First-principles data

When the gas-phase dissociative ionization e⁻ + MgCl(SMe) → MgCl + SMe⁺ (rearranged) + 2 e⁻ is calculated with ωB97M-V//ωB97X-D3(BJ) (remark: not checked against measurements), the thermochemical threshold energy at 0 K is 11.08 eV. We ran ωB97M-V//ωB97X-D3(BJ) on the gas-phase dissociative ionization e⁻ + Ru(vtms)(CO)3 → Ru(vtms)(CO)2⁺ + CO + 2 e⁻ (vtms: vinyltrimethylsilane) (remark: not checked against measurements; far from the other functionals) and found that its thermochemical threshold energy at 0 K is 7.84 eV. When the gas-phase dissociative ionization e⁻ + CoCp(chd) → CoCp⁺ + chd + 2 e⁻ (chd: 1,3-cyclohexadiene) is calculated with r2SCAN-D4//ωB97X-D3(BJ) (remark: not checked against measurements; the double hybrid and the other functionals disagree), the thermochemical threshold energy at 0 K is 9.94 eV. When the gas-phase dissociative ionization e⁻ + Co(CO)(NO)(NMe3) → Co(CO)(NO) + NMe3⁺ + 2 e⁻ is calculated with PBE0-D3(BJ)//ωB97X-D3(BJ) (remark: not checked against measurements), the thermochemical threshold energy at 0 K is 8.81 eV. When the gas-phase dissociative electron attachment e⁻ + VCp(OH) → V(OH)⁻ + Cp is calculated with PBE0-D3(BJ)//ωB97X-D3(BJ) (remark: not checked against measurements), the thermochemical threshold energy at 0 K is 3.91 eV. We ran CCSD(T)//ωB97X-D3(BJ) on the gas-phase dissociative electron attachment e⁻ + PPhCl2 → PCl2 + Ph⁻ (remark: not checked against measurements) and found that its thermochemical threshold energy at 0 K is 2.34 eV. When the ion-pair channel of gas-phase ScCl3(thf) under electron impact, e⁻ + ScCl3(thf) → ScCl3⁻ + C4H8O•⁺ + e⁻ (thf: tetrahydrofuran) is calculated with ωB97M-V//ωB97X-D3(BJ) (remark: not checked against measurements), the thermochemical threshold energy at 0 K is 8.97 eV. When the gas-phase dissociative electron attachment e⁻ + Hf(SiH3)(NMe2)3 → Hf(SiH3)(NMe2)2⁻ + NMe2 is calculated with PBE0-D3(BJ)//ωB97X-D3(BJ) (remark: not checked against measurements; a ground state's spin is unsure), the thermochemical threshold energy at 0 K is 3.85 eV. When the neutral-Cl-loss channel of dissociative electron attachment to gaseous YCl3(py), giving YCl2(py)⁻ (py: pyridine) is calculated with PBE0-D3(BJ)//ωB97X-D3(BJ) (remark: not checked against measurements), the thermochemical threshold energy at 0 K is 3.26 eV. When the gas-phase dissociative ionization e⁻ + ZrH(NHMe)3 → Zr(NHMe)3 + H⁺ + 2 e⁻ is calculated with CCSD(T)//ωB97X-D3(BJ) (remark: not checked against measurements), the thermochemical threshold energy at 0 K is 16.78 eV. When the gas-phase dissociative electron attachment e⁻ + PH2(NiPr2) → PH2⁻ + NiPr2 is calculated with B2GP-PLYP-D3(BJ)//ωB97X-D3(BJ) (remark: not checked against measurements), the thermochemical threshold energy at 0 K is 1.59 eV. We ran PBE0-D3(BJ)//ωB97X-D3(BJ) on the gas-phase dissociative ionization e⁻ + NbF5(PMe3) → NbF4(PMe3)⁺ + F + 2 e⁻ (remark: not checked against measurements) and found that its thermochemical threshold energy at 0 K is 11.79 eV. We ran PBE0-D3(BJ)//ωB97X-D3(BJ) on the gas-phase ion-pair formation e⁻ + CoCp(SMe2) → CoCp⁻ + Me2S⁺ + e⁻ (remark: not checked against measurements; a structure keeps a stray imaginary mode) and found that its thermochemical threshold energy at 0 K is 9.10 eV. When the gas-phase ion-pair formation e⁻ + Ti(SiH3)(NMe2)3 → Ti(SiH3)(NMe2)2⁻ + NMe2⁺ (rearranged) + e⁻ is calculated with ωB97M-V//ωB97X-D3(BJ) (remark: not checked against measurements), the thermochemical threshold energy at 0 K is 8.34 eV. We ran PBE0-D3(BJ)//ωB97X-D3(BJ) on gas-phase electron-impact dissociative ionization of Co(CO)(NO)·THF to Co(CO)(NO)⁺ + neutral THF, with 2 electrons outgoing (thf: tetrahydrofuran) (remark: not checked against measurements) and found that its thermochemical threshold energy at 0 K is 8.45 eV. We ran ωB97M-V//ωB97X-D3(BJ) on the gas-phase dissociative ionization e⁻ + Y(OH)(OEt)2 → Y(OH)(OEt)⁺ + OEt + 2 e⁻ (remark: not checked against measurements; a structure keeps a stray imaginary mode) and found that its thermochemical threshold energy at 0 K is 10.19 eV. We ran r2SCAN-D4//ωB97X-D3(BJ) on the gas-phase dissociative ionization e⁻ + MoCl5(OSiMe3) → MoCl5⁺ + OSiMe3 + 2 e⁻ (remark: not checked against measurements) and found that its thermochemical threshold energy at 0 K is 11.64 eV. We ran PBE0-D3(BJ)//ωB97X-D3(BJ) on the gas-phase dissociative ionization e⁻ + Ta(NMe2) → Ta + NMe2⁺ (rearranged) + 2 e⁻ (remark: not checked against measurements; an atom's spin-orbit lowering may be too small) and found that its thermochemical threshold energy at 0 K is 9.46 eV. When the gas-phase dissociative electron attachment e⁻ + Y(OEt)3 → Y(OEt)2⁻ + OEt is calculated with ωB97M-V//ωB97X-D3(BJ) (remark: not checked against measurements; a structure keeps a stray imaginary mode), the thermochemical threshold energy at 0 K is 3.92 eV. We ran r2SCAN-D4//ωB97X-D3(BJ) on the gas-phase dissociative ionization e⁻ + BMe2Ph → BMe2⁺ + Ph + 2 e⁻ (remark: not checked against measurements) and found that its thermochemical threshold energy at 0 K is 10.71 eV. We ran B2GP-PLYP-D3(BJ)//ωB97X-D3(BJ) on the gas-phase dissociative ionization e⁻ + Pd(OH)(dmap) → Pd(dmap) + OH⁺ + 2 e⁻ (dmap: 1-dimethylamino-2-propoxo) (remark: not checked against measurements) and found that its thermochemical threshold energy at 0 K is 15.89 eV. When the gas-phase dissociative electron attachment e⁻ + SbCl3(NHMe2) → SbCl2(NHMe2)⁻ + Cl is calculated with PBE0-D3(BJ)//ωB97X-D3(BJ) (remark: not checked against measurements), the thermochemical threshold energy at 0 K is 1.70 eV. We ran B2GP-PLYP-D3(BJ)//ωB97X-D3(BJ) on the gas-phase ion-pair formation e⁻ + Y(NH2)(NMe2)2 → Y(NH2)(NMe2)⁺ + NMe2⁻ + e⁻ (remark: not checked against measurements) and found that its thermochemical threshold energy at 0 K is 8.45 eV. When the gas-phase dissociative electron attachment e⁻ + Al(CH2Ph)Cl2 → AlCl2⁻ + CH2Ph is calculated with CCSD(T)//ωB97X-D3(BJ) (remark: not checked against measurements), the thermochemical threshold energy at 0 K is 0.72 eV. We ran B2GP-PLYP-D3(BJ)//ωB97X-D3(BJ) on the gas-phase dissociative ionization e⁻ + SiI(NMe2)2 → SiI(NMe2) + NMe2⁺ (rearranged) + 2 e⁻ (remark: not checked against measurements) and found that its thermochemical threshold energy at 0 K is 7.79 eV. When the gas-phase dissociative electron attachment e⁻ + Cu(nacnac)(C2H4) → Cu(C2H4)⁻ (as loosely held pieces) + nacnac (nacnac: N,N'-dimethyl-2,4-pentanediiminato) is calculated with B2GP-PLYP-D3(BJ)//ωB97X-D3(BJ) (remark: not checked against measurements; spin-contaminated), the thermochemical threshold energy at 0 K is 4.16 eV. When the gas-phase ion-pair formation e⁻ + GaMe(NEt2) → GaMe⁺ + NEt2⁻ + e⁻ is calculated with CCSD(T)//ωB97X-D3(BJ) (remark: not checked against measurements), the thermochemical threshold energy at 0 K is 8.74 eV. We ran CCSD(T)//ωB97X-D3(BJ) on the gas-phase ion-pair formation e⁻ + SnCl2(OEt) → SnCl2⁻ + OEt⁺ (rearranged) + e⁻ (remark: not checked against measurements) and found that its thermochemical threshold energy at 0 K is 6.11 eV. We ran r2SCAN-D4//ωB97X-D3(BJ) on the gas-phase dissociative ionization e⁻ + Hf(NMe2)2(NEtMe) → Hf(NMe2)(NEtMe) + NMe2⁺ (rearranged) + 2 e⁻ (remark: not checked against measurements) and found that its thermochemical threshold energy at 0 K is 10.05 eV. We ran ωB97M-V//ωB97X-D3(BJ) on the gas-phase dissociative electron attachment e⁻ + NbPhCl4 → NbPhCl3 + Cl⁻ (remark: not checked against measurements) and found that its thermochemical threshold energy at 0 K is -0.59 eV. We ran B2GP-PLYP-D3(BJ)//ωB97X-D3(BJ) on the gas-phase ion-pair formation e⁻ + AlH(NMe2)2 → AlH(NMe2)⁻ + NMe2⁺ (rearranged) + e⁻ (remark: not checked against measurements) and found that its thermochemical threshold energy at 0 K is 8.70 eV. We ran B2GP-PLYP-D3(BJ)//ωB97X-D3(BJ) on the gas-phase dissociative electron attachment e⁻ + Ti(NHtBu)(OMe)3 → Ti(NHtBu)(OMe)2 + OCH3⁻ (remark: not checked against measurements) and found that its thermochemical threshold energy at 0 K is 2.74 eV.